First-principles data

At the SCAN level, InGaAsSb in P3m1 shows an E_form of -0.23 eV per atom.
At the r2SCAN meta-GGA level, ZrScCu2Si2 in P21/m shows an E_form of -0.69 eV per atom.
At the DFT (PBEsol) level, Mg5Zn3S8 in Pm shows an E_form of -1.18 eV per atom.
At the r2SCAN+D3(BJ) level, TaMo3Se6Te2 in P3m1 shows an E_form of -0.64 eV per atom.
At the rev-vdW-DF2 level, HfVPt2Se8 in P2/m (spins ferromagnetic) (remark: doubtful: it includes the strain energy of another functional's geometry) shows an E_form of -0.60 eV per atom.
At the PBEsol+D3(BJ) level, Cs2CdPbO4 in P-1 (remark: doubtful: it includes the strain energy of another functional's geometry) shows an E_form of -1.34 eV per atom.
According to DFT (PBEsol), Pb3ZnSTe3 in R3m has an E_form of -0.24 eV per atom.
According to RPA@r2SCAN, GaSeF in P63mc (remark: doubtful: it includes the strain energy of another functional's geometry) has an E_form of -1.27 eV per atom.
At the BEEF-vdW level, Hf3PbC2 in P63/mmc shows an E_form of -0.78 eV per atom.
According to r2SCAN+rVV10, Ni2MoS2Se4 in P3m1 has an E_form of -0.40 eV per atom.
According to DFT-LDA, NaAc2OsSe6 in Fm-3m has an E_form of -0.91 eV per atom.
According to PET-OMat-S (machine-learned potential), Mo2TiSi2C5 in P3m1 has an E_form of 0.18 eV per atom.